Computed values

HfTiAsP (P63mc) by MS2 => heat of formation -1.2 eV atom⁻¹
BaPdInAl2 (I4mm) by DFT-PBEsol => lowest optical-branch frequency at the BZ center (negative for an imaginary mode) 69.19 1/cm